In$_{2}$Ag$_{9}$Ca$_{3}$ (#71) by r²SCAN -> interband ε$_{2}$ at 3 eV 3.8, interband ε$_{2}$ at 5 eV 4.3